Computed values

topaz-OH (Al$_{2}$SiO$_{4}$(OH)$_{2}$) (space group Pnma, #62) by rev-vdW-DF2 => calculated direct band gap 5.34 eV
Hg3Se2Br2 (space group C2/m) by DFT-r2SCAN => calculated direct band gap 1.94 eV [experiment: band gap = 2.22 eV (direct)]